BH₂N(C(CH₃)(NCH(CH₃)₂))(CH(CH₃)₂)/Cu(111) adsorption system
functional: rev-vdW-DF2
largest C-C bond length inside the adsorbate: 1.53 Å